Formula & Space group & Theory & Remark & ΔH_mix relative to AgCNS (R3m) and AgCNTe (R3m) [meV atom⁻¹] \\
\hline
Ag3C3N3S2Te & Cm & LAK & doubtful: it includes the strain energy of another functional's geometry & 1.828 \\